Simulation summary

## VSSe, 2D sheet, on the lattice of MoSSe
LDA results
density of states within about 0.2 eV of the Fermi energy: 0.876 states/eV per atom
spin polarisation in the vicinity of the Fermi level: -5.55 %
largest single-site spin moment (m_max): 0.409 μB

## orthorhombic Cr2AsBr2I (space group Pmm2)
LDA results
density of states within about 0.2 eV of the Fermi energy: 0.319 states/eV per atom
spin polarisation in the vicinity of the Fermi level: 94.72 %
largest single-site spin moment (m_max): 3.478 μB

## rhombohedral TaAl (space group R-3m)
LDA results
density of states within about 0.2 eV of the Fermi energy: 0.602 states/eV per atom
average electron speed at the Fermi level: 5.097 10⁵ m/s

## tetragonal TiCoGa5 (space group P4/mmm)
GGA-PBEsol results
density of states within about 0.2 eV of the Fermi energy: 0.426 states/eV per atom